Calculated properties

ordered HMg0.5Hg0.5OF (Pm) was studied in DFT-r2SCAN (remark: doubtful: the cell and its end members may not have kept one structure), where its enthalpy of mixing ΔH_mix from the Pmn21 end members HMgOF and HHgOF equals 13.70 meV atom⁻¹.